Simulation summary

| formula | symmetry | method | result |
|---|---|---|---|
| CuAsSe | Pbcn | HSE06 | calculated minimum direct energy gap 0.67 eV |
| Y3AlO6 | Cmc21 | HSE06 | calculated minimum direct energy gap 6.21 eV; calculated E_gap with SO coupling 6.07 eV |